Task: estimate the r²SCAN+rVV10 result for one Ne atom in LaAlO$_{3}$ in the amorphous state (at one cell's bottleneck, in a ring of 1 Al, 3 La and 4 O atoms, centred 1.68 Å from the nearest atom of the undisturbed glass, closest contact Ne to O 2.40 Å) (remark: not checked against measurements; a learned potential made the glass; bonds of the glass change).
Answer: permeation activation energy E$_{P}$ (maximum along the most favorable pathway through the glass, measured from the free gas) 1.55 eV and zero-point energy correction to the permeation barrier 0.03 eV

Q: What does rev-vdW-DF2 on r²SCAN+rVV10 geometries give for one He atom in amorphous Si$_{44}$O$_{66}$ cell representing SiOₓ at x = 1.5 (at one cell's bottleneck, in a ring of 7 Si and 5 O atoms, centred 2.28 Å from the nearest atom of the undisturbed glass, closest contact He to O 2.38 Å) (remark: not checked against measurements; the glass is a bond-switching model)?
A: The permeation activation energy E$_{P}$ (maximum along the most favorable pathway through the glass, measured from the free gas) is 0.21 eV and the activation energy for diffusion, from the most stable site to the top of the easiest path through the glass is 0.27 eV.

Task: estimate the r²SCAN+rVV10 result for one N2 molecule in TiSi$_{2}$O$_{6}$ in the amorphous state (at one cell's bottleneck, in a ring of 3 Ti, 3 Si and 6 O atoms, centred 2.08 Å from the nearest atom of the undisturbed glass, closest contact N to O 2.59 Å) (remark: not checked against measurements; a learned potential made the glass).
Answer: permeation activation energy E$_{P}$ (maximum along the most favorable pathway through the glass, measured from the free gas) 1.13 eV, activation energy for diffusion, from the most stable site to the top of the easiest path through the glass 1.43 eV and zero-point energy correction to the permeation barrier 0.06 eV

Q: What does r²SCAN on r²SCAN+rVV10 geometries give for one Ne atom in Zr$_{2}$Al$_{2}$O$_{7}$ in the amorphous state (at one cell's bottleneck, in a ring of 4 Al, 1 Zr and 5 O atoms, centred 1.46 Å from the nearest atom of the undisturbed glass, closest contact Ne to O 2.18 Å) (remark: not checked against measurements; a learned potential made the glass; bonds of the glass change)?
A: The permeation activation energy E$_{P}$ (maximum along the most favorable pathway through the glass, measured from the free gas) is 2.89 eV and the activation energy for diffusion, from the most stable site to the top of the easiest path through the glass is 2.46 eV.

Task: estimate the rev-vdW-DF2 on r²SCAN+rVV10 geometries result for one triplet O2 molecule in amorphous ZrO2 (at one cell's bottleneck, in a ring of 4 Zr and 4 O atoms, centred 1.69 Å from the nearest atom of the undisturbed glass, closest contact O to O 2.18 Å) (remark: not checked against measurements; a learned potential made the glass; bonds of the glass change; the search can miss sites where the gas takes an electron or reacts; for the intact gas, which may also react with the glass; the gas is partly an ion, which semilocal DFT favours; some of the gas's spin passes to the glass; a lower path may be missing).
Answer: permeation activation energy E$_{P}$ (maximum along the most favorable pathway through the glass, measured from the free gas) 3.84 eV and activation energy for diffusion, from the most stable site to the top of the easiest path through the glass 2.96 eV

Q: What does rev-vdW-DF2 on r²SCAN+rVV10 geometries give for one H2 molecule in amorphous HfAl2O5 (remark: not checked against measurements; a learned potential made the glass; for the intact gas, which may also react with the glass; may be too low, as a cell with no path isn't counted; in some cells one of the path's saddles is unconfirmed, so the barrier may be too low)?
A: The median percolation barrier for permeation through 4 glass cells, each measured from the free gas is 1.77 eV and the migration barrier from the lowest-energy site to the highest saddle point on the most favorable path through the glass, median across 4 simulation cells is 1.46 eV.

Task: estimate the r²SCAN+rVV10 result for one Ar atom in amorphous Sc2O3 (remark: not checked against measurements; a learned potential made the glass; in some cells a lower path may be missing, or what the saddle joins is unconfirmed, or the top is approximate, as no saddle converged, or the gas only turns or shifts at the saddle).
Answer: median percolation barrier for permeation through 5 glass cells, each measured from the free gas 4.84 eV, ZPE-corrected E$_{a}$ for permeation (energy maximum on the lowest-barrier route through the amorphous solid, relative to the free gaseous permeant, median of 5 cells) 4.88 eV, migration barrier from the lowest-energy site to the highest saddle point on the most favorable path through the glass, median across 5 simulation cells 3.21 eV and ZPE-corrected E$_{a}$ for diffusion (energy maximum on the lowest-barrier route through the amorphous solid, relative to the deepest site, median of 5 cells) 3.21 eV

Q: What does r²SCAN on r²SCAN+rVV10 geometries give for one CH4 molecule in GeS$_{2}$ in the amorphous state (remark: not checked against measurements; a learned potential made the glass; in some cells the top is approximate, as no saddle converged, or what the saddle joins is unconfirmed, or the barrier is only a lower bound for its path, or one of the path's saddles is unconfirmed, so the barrier may be too low)?
A: The median percolation barrier for permeation through 5 glass cells, each measured from the free gas is 0.88 eV and the migration barrier from the lowest-energy site to the highest saddle point on the most favorable path through the glass, median across 5 simulation cells is 0.90 eV.

Q: What does r²SCAN+rVV10 give for one Ar atom in WO$_{3}$ in the amorphous state (at one cell's bottleneck, centred 2.71 Å from the nearest atom of the undisturbed glass, closest contact Ar to O 2.97 Å) (remark: not checked against measurements; a learned potential made the glass; its cells are open ones, with large voids; a lower path may be missing; the top is approximate, as no saddle converged)?
A: The permeation activation energy E$_{P}$ (maximum along the most favorable pathway through the glass, measured from the free gas) is -0.12 eV, the activation energy for diffusion, from the most stable site to the top of the easiest path through the glass is 0.16 eV and the zero-point energy correction to the permeation barrier is 0.01 eV.

Q: What does r²SCAN on r²SCAN+rVV10 geometries give for one CO2 molecule in amorphous GeSe2 (at one cell's bottleneck, centred 2.28 Å from the nearest atom of the undisturbed glass, closest contact O to Se 3.00 Å) (remark: not checked against measurements; a learned potential made the glass)?
A: The permeation activation energy E$_{P}$ (maximum along the most favorable pathway through the glass, measured from the free gas) is 0.74 eV and the activation energy for diffusion, from the most stable site to the top of the easiest path through the glass is 0.88 eV.

Q: What does rev-vdW-DF2 on r²SCAN+rVV10 geometries give for one Ar atom in ZrSiO$_{4}$ in the amorphous state (at one cell's bottleneck, in a ring of 2 Zr, 3 Si and 5 O atoms, centred 1.68 Å from the nearest atom of the undisturbed glass, closest contact Ar to O 2.59 Å) (remark: not checked against measurements; a learned potential made the glass; bonds of the glass change)?
A: The permeation activation energy E$_{P}$ (maximum along the most favorable pathway through the glass, measured from the free gas) is 2.70 eV and the activation energy for diffusion, from the most stable site to the top of the easiest path through the glass is 2.30 eV.

Task: estimate the r²SCAN on r²SCAN+rVV10 geometries result for one HF molecule in amorphous SiOₓ with x = 1.75 (modelled as Si40O70) (remark: not checked against measurements; the glass is a bond-switching model; in some cells one of the path's saddles is unconfirmed, so the barrier may be too low).
Answer: median percolation barrier for permeation through 5 glass cells, each measured from the free gas 0.22 eV and migration barrier from the lowest-energy site to the highest saddle point on the most favorable path through the glass, median across 5 simulation cells 0.57 eV